{"compound": "BaLaAl6", "space_group": "P4/nmm, tetragonal", "method": "a learned potential, which relaxed it where DFT didn't", "volume V from ML-potential-only geometry optimization [Å3/atom]": 23.50, "ML-potential formation energy at its own relaxed geometry [eV atom⁻¹]": -0.351, "energy above the hull after geometry optimization with a machine-learning force field alone [meV atom⁻¹]": 46}
{"compound": "Na2Ru3Rh3P5", "space_group": "I-4m2, tetragonal", "method": "a learned potential, which relaxed it where DFT didn't", "volume V from ML-potential-only geometry optimization [Å3/atom]": 14.81, "ML-potential formation energy at its own relaxed geometry [eV atom⁻¹]": -0.628, "energy above the hull after geometry optimization with a machine-learning force field alone [meV atom⁻¹]": 35}
{"compound": "Ca5Sn2S8", "space_group": "Immm, orthorhombic", "method": "the learned potential PET-MAD, at its own relaxed structure and not DFT's", "volume V from ML-potential-only geometry optimization [Å3/atom]": 24.64, "ML-potential formation energy at its own relaxed geometry [eV atom⁻¹]": -1.766, "energy above the hull after geometry optimization with a machine-learning force field alone [meV atom⁻¹]": 36}
{"compound": "Ca2NiGaC6", "space_group": "P-6m2", "method": "a learned potential, which relaxed it where DFT didn't", "volume V from ML-potential-only geometry optimization [Å3/atom]": 13.47, "ML-potential formation energy at its own relaxed geometry [eV atom⁻¹]": -0.192, "energy above the hull after geometry optimization with a machine-learning force field alone [meV atom⁻¹]": 22}